[rev-vdW-DF2] Ru(ads) on Ru(0001) (O precoverage: 11.8 atoms per nm²), slab area 1.02 × 10⁻¹⁴ cm² per cell (remark: this method missed its lab check on clean surfaces): formation energy (against Ru(s)) = 2.04 eV, change in adsorption energy from the clean surface (positive if weaker) = 0.70 eV
[optB88-vdW//rev-vdW-DF2] cyclo[CH2CHCHCHCHCH] surface species on rhodium (211) (remark: the same calculation in rev-vdW-DF2 missed its lab check): formation energy (against CH4(g) and H2(g)) = 3.90 eV
[r2SCAN+rVV10//rev-vdW-DF2] cyclo[C(CC)CHCH(O)CHCHCH] surface species on molybdenum (111) (remark: the same calculation in rev-vdW-DF2 missed its lab check): formation energy (against CH4(g), H2O(g) and H2(g)) = 7.46 eV
[HISS] oxygen interstitial in melt-quenched amorphous InGaZnO4 (3 K/ps), at a site where it rests at charge 0 as a peroxide ion, with O bonded to Zn at 1.97 Å, Ga at 2.11 Å, In at 2.29 Å, and O bonded to Zn at 2.08 Å, Zn at 2.14 Å, Fermi level at the conduction band minimum, against ½O2 (remark: a learned potential made the glass; not checked against measurements, and a related check on crystals missed; one site in one model; includes a lasting rearrangement of the glass): formation energy (charge 0) = 1.18 eV
[optB88-vdW//rev-vdW-DF2] cyclo[C(CH2CH3)CH2CH2CHCH] surface species on iridium (111) (remark: the same calculation in rev-vdW-DF2 missed its lab check): formation energy (against CH4(g) and H2(g)) = 4.65 eV
[rev-vdW-DF2] CNH2(ads) on Al-terminated CuAl2(001), θ phase (remark: this method missed its lab check): formation energy (against CH4(g), NH3(g) and H2(g)) = 1.72 eV